Simulation summary

| Crystal | System | Method | Largest Cl-B-Cp angle [degrees] |
|---|---|---|---|
| gaseous BCpCl2⁻ | doublet, anion of: dichloro(cyclopentadienyl)borane | ωB97X-D3(BJ) | 147 |